Relaxed structures from a DFT study of the reaction HCN* → CH* + N* on Si-terminated tetragonal WSi2(112) precovered with 12.1 N per nm²

They can include metastable forms and reference structures, such as a clean host or a free molecule. Learned potentials proposed many of the starting structures, and made any amorphous part.

A slab (N15Si60W24), relaxed in rev-vdW-DF2 with the first 48 atoms held:
99
Lattice="12.8777 0 0 -3.2607 9.6582 0 0 0 22.5" pbc="T T F"
Si 3.079 3.092 6
Si 9.518 3.092 6
Si -0.154 6.311 6
Si 6.285 6.311 6
Si 3.051 9.531 6
Si 9.49 9.531 6
Si 5.51 2.3 6.67
Si 11.949 2.3 6.67
Si 2.276 5.519 6.67
Si 8.715 5.519 6.67
Si -0.957 8.739 6.67
Si 5.482 8.739 6.67
W 1.479 1.485 7.322
W 7.918 1.485 7.322
W 4.685 4.705 7.322
W 11.124 4.705 7.322
W 1.451 7.924 7.322
W 7.89 7.924 7.322
Si 3.887 0.671 7.973
Si 10.326 0.671 7.973
Si 0.654 3.89 7.973
Si 7.093 3.89 7.973
Si 3.86 7.109 7.973
Si 10.299 7.109 7.973
Si 3.085 3.098 8.643
Si 9.524 3.098 8.643
Si -0.148 6.317 8.643
Si 6.29 6.317 8.643
Si 3.057 9.537 8.643
Si 9.496 9.537 8.643
W 5.493 2.283 9.294
W 11.932 2.283 9.294
W 2.26 5.503 9.294
W 8.699 5.503 9.294
W -0.973 8.722 9.294
W 5.465 8.722 9.294
Si 1.462 1.468 9.946
Si 7.901 1.468 9.946
Si 4.668 4.688 9.946
Si 11.107 4.688 9.946
Si 1.435 7.907 9.946
Si 7.874 7.907 9.946
Si 3.893 0.676 10.616
Si 10.332 0.676 10.616
Si 0.66 3.896 10.616
Si 7.099 3.896 10.616
Si 3.866 7.115 10.616
Si 10.304 7.115 10.616
W 3.074 3.101 11.237
W 9.504 3.109 11.234
W 3.051 9.539 11.223
W -0.179 6.286 11.342
W 6.266 6.321 11.27
W 9.512 9.493 11.25
Si 5.492 2.304 11.936
Si 8.657 5.499 11.934
Si 11.94 2.228 11.981
Si 2.257 5.475 12.028
Si -0.979 8.725 11.954
Si 5.4 8.756 12.064
Si 1.519 7.979 12.443
Si 11.1 4.625 12.514
Si 7.79 8.035 12.507
Si 1.556 1.534 12.634
Si 8.022 1.518 12.558
Si 4.643 4.83 12.648
W 10.39 0.698 13.141
W 3.932 0.59 13.197
W 0.632 3.874 13.237
W 10.238 7.262 13.177
W 7.08 3.953 13.255
W 3.825 7.185 13.262
Si -0.44 6.003 14.147
N 5.134 4.074 14.162
N 10.615 5.472 14.191
N 8.233 7.482 14.219
N 7.389 2.003 14.303
Si 6.015 0.905 14.515
Si 6.964 6.256 14.507
Si -0.775 8.778 14.535
Si 11.679 2.612 14.64
Si 3.979 2.891 14.623
Si 8.941 9.063 14.6
Si 9.257 4.495 14.741
Si 2.176 5.087 14.651
N 5.469 7.011 14.849
Si 1.821 7.907 14.831
N 11.841 0.964 14.935
Si 9.055 1.745 14.897
N 2.405 3.475 14.947
N -2.394 8.457 14.914
N 3.342 8.942 14.999
N 0.129 7.377 15.143
N 2.78 6.518 15.192
Si 5.048 8.574 15.211
N 4.656 1.52 15.342
N 7.741 4.971 15.32
N 10.033 3.102 15.408
N 9.32 0.181 15.461
